Computed values

r2SCAN+D3(BJ)-ATM run on SrMoSe4 (I41/a) finished: E_f = -0.92 eV atom⁻¹
GAM run on NbNi2Al3 (No. 123) finished: volume = 13.5 A^3/atom